Calculated properties

Crystal & System & Functional & Remark & Nuclear quadrupole coupling constant C_Q of ⁶⁷Zn [MHz] \\
\hline
non-crystalline InGaZnO$_4$ & Zn atom (bonded to 4 O; 2.71 Å from the defect) at interstitial H (charge +1; as a hydroxyl; nearest metals In at 2.6 Å, Ga at 2.7 Å, Zn at 2.7 Å, Zn at 2.8 Å and Ga at 3.0 Å) & HSE06 on r2SCAN geometries & such values missed their lab check; a learned potential made the glass & 27.7 \\